DFT results

[r2SCAN] rhombohedral Au2SrZn (R-3m): resistivity times mean free path, ρλ (in the basal plane) = 10.85 10⁻¹⁶ Ω m², resistivity times mean free path, ρλ (along c) = 30.49 10⁻¹⁶ Ω m²
[PBEsol] SrYZn (P4/nmm): resistivity times mean free path, ρλ (in the basal plane) = 20.13 10⁻¹⁶ Ω m², resistivity times mean free path, ρλ (along c) = 39.46 10⁻¹⁶ Ω m², Poisson's ratio (Hill average) = 0.298, longitudinal speed of sound in a polycrystal = 3.400 km/s, transverse speed of sound in a polycrystal = 1.824 km/s, elastic Debye temperature = 193.1 K
[r2SCAN] La2AlTe (P4/mmm), on the lattice of La2GaTe: resistivity times mean free path, ρλ (in the basal plane) = 24.94 10⁻¹⁶ Ω m², resistivity times mean free path, ρλ (along c) = 17.41 10⁻¹⁶ Ω m²
[PBEsol] Zr4NiGe (I422): resistivity times mean free path, ρλ (in the basal plane) = 16.44 10⁻¹⁶ Ω m², resistivity times mean free path, ρλ (along c) = 12.95 10⁻¹⁶ Ω m², Poisson's ratio (Hill average) = 0.387, longitudinal speed of sound in a polycrystal = 4.734 km/s, transverse speed of sound in a polycrystal = 2.035 km/s, elastic Debye temperature = 258.3 K